Computed values

According to r²SCAN+D3(BJ), hexagonal Ba2CaCl6 (#189) (remark: without LO-TO splitting) has an ω_max(Γ) of 242 cm^-1. According to DFT-HSE06, tetragonal LuTiSi (#129) has a D(E) averaged from about 0.2 eV below to about 0.2 eV above E_F of 0.650 states/eV per atom. At the DFT-r2SCAN level, tetragonal Ag4H3F (#139) shows a cell volume per atom of 12.2 Å³/atom. At the DFT-HSE06 level, tetragonal NbPd2Al (#123) shows an elastic modulus C13 of 165.7 GPa, an elastic modulus C33 of 249.5 GPa, an elastic modulus C44 of 112.8 GPa, a Hill-averaged Poisson ratio of 0.328, a polycrystalline longitudinal sound velocity of 5.586 km/s and a transverse acoustic velocity v_T in polycrystalline form of 2.828 km/s. According to DFT-PBEsol, hexagonal RbKLiP (#186) (remark: without LO-TO splitting) has an ω_max(Γ) of 293 cm^-1. According to r²SCAN-L, tetragonal K2SCl4IBr (#79) has a mixing enthalpy with respect to I4/m K2SCl4Br2 and I4/m K2SCl4I2 of 5.549 meV atom⁻¹. According to DFT-HSE06, Ga2S2Te (Cc) (+3% uniaxial strain along [100]) has a cell volume per atom of 26.9 Å³/atom. According to DFT-r2SCAN, orthorhombic AlB4N5 (#44) has a distance from B to its farthest first-shell neighbor of 1.626 Å. According to rVV10, ZnYAl4 (Immm) has a D(E) averaged from about 0.2 eV below to about 0.2 eV above E_F of 0.347 states/eV per atom. According to PET-OMat-S (machine-learned potential), cubic MnIr2Al (#225) (on the lattice of MnCo2Al) (remark: without LO-TO splitting) has an ω_max(Γ) of 436 cm^-1. According to DFT (LDA), cubic CaIn3Pd4 (#229) (remark: doubtful) has a mixing enthalpy with respect to Pm-3m CaPd and Pm-3m InPd of -53.78 meV atom⁻¹. According to DFT-HSE06, orthorhombic Hf3Mn2In (#65) (remark: doubtful: a missing or small moment may come from starting with too little spin, or none) has a D(E) averaged from about 0.2 eV below to about 0.2 eV above E_F of 0.587 states/eV per atom.